Computed values

BiLa2O8Sb in C2, No. 5; rSCAN (remark: doubtful: it includes the strain energy of another functional's geometry); energy relative to the composition-weighted average of LaBiO4 and LaSbO4 in their C2/c forms: 6.783 meV atom⁻¹